DFT results

We ran DFT (LDA) on germanium diselenide (GeSe$_{2}$) (#194) and found that its average DOS within approximately ±0.2 eV of the Fermi level is 0.527 states/eV per atom.
We ran DFT-PBEsol on PbClI (#216) and found that its calculated minimum direct band gap is 2.641 eV.